At the DFT (LDA) level, MgGeN2 (space group #166) shows an elastic Debye temperature of 849.9 K.

According to DFT-HSE06, AlB2PAs2 (space group #44) ([010] axis strained by +3.6%, remaining dimensions unchanged) has a calculated band gap of 1.27 eV.